{"formula": "H-passivated Si(100)-2×1 surface made up of H–Si–Si–H dimers", "case": "band of the symmetric N-C stretch of CH3 bonded to N (mixed with the rock of CH3 bonded to N; 2 modes per cell) at the reacting site after the step Si-H* + HfCp(NMe2)3 → Si-Hf(C5H5)(NMe2)2* + HNMe2, 1.2 nm² supercell", "xc": "r2SCAN+rVV10", "remark": "not checked against measurements; this method's intensities are noisy on Si and Ge, and weak ones by twofold or more; the product may have lower forms", "infrared intensity (per cell, field normal to the surface) [km/mol]": 4.3}